DFT results

Q: What does r2SCAN give for hexagonal cesium manganese iodide in P6_3/mmc (-1.2% (0001) biaxial strain)?
A: The strain perpendicular to the (0001) plane is 0.321 %.

Task: estimate the rev-vdW-DF2 result for trigonal Ge2InGaTe5 in P3m1 (-1% (0001) biaxial strain).
Answer: strain perpendicular to the (0001) plane 1.051 %

Task: estimate the PBE result for rhombohedral alumina in R3m (-1% (0001) biaxial strain).
Answer: strain perpendicular to the (0001) plane 0.495 %

Task: estimate the PBE+D3(BJ) result for hexagonal MoSSe in P-6m2 (-2% (0001) biaxial strain).
Answer: strain perpendicular to the (0001) plane 0.752 %

Task: estimate the PBEsol result for rhombohedral SnTiC2 in R-3m (-2.4% (0001) biaxial strain).
Answer: strain perpendicular to the (0001) plane 1.465 %

Task: estimate the PBE result for trigonal strontium cerate in P3m1 (+0.8% (0001) biaxial strain).
Answer: strain perpendicular to the (0001) plane -0.846 %

Task: estimate the PBEsol result for wurtzite InP in P63mc (+1% biaxial strain in the (0001) plane).
Answer: strain perpendicular to the (0001) plane -0.555 %

Q: What does PBE+D3(BJ) give for trigonal Sn4GeS5Se5 in P3m1 (-3% (0001) biaxial strain)?
A: The strain perpendicular to the (0001) plane is 2.809 %.

Q: What does PBEsol give for hexagonal LaZn5 in P6/mmm (-2.4% (0001) biaxial strain)?
A: The strain perpendicular to the (0001) plane is 1.722 %.

Task: estimate the PBE result for trigonal Mg2CdPAs in P3m1 (+2.4% (0001) biaxial strain).
Answer: strain perpendicular to the (0001) plane -1.568 %

Q: What does PBE+D3(BJ) give for tsumoite (bismuth monotelluride) (-1.6% (0001) biaxial strain)?
A: The strain perpendicular to the (0001) plane is 1.802 %.

Q: What does PBE give for Sn5SiGe6 in P31m (+2% biaxial strain in the (0001) plane)?
A: The strain perpendicular to the (0001) plane is -0.681 %.

Task: estimate the PBEsol result for rhombohedral BiRu2AsO6 in R3 (+0.5% (0001) biaxial strain).
Answer: strain perpendicular to the (0001) plane -0.607 %

Task: estimate the PBEsol result for rhombohedral PtFe in R-3m (-3% (0001) biaxial strain) (remark: not the ground state).
Answer: strain perpendicular to the (0001) plane 1.777 %

Task: estimate the PBE result for paraelectric lithium niobate in R-3c (-0.5% (0001) biaxial strain).
Answer: strain perpendicular to the (0001) plane 0.368 %

Q: What does PBE give for rhombohedral SnPbSi6 in R3m (-1% (0001) biaxial strain)?
A: The strain perpendicular to the (0001) plane is 0.497 %.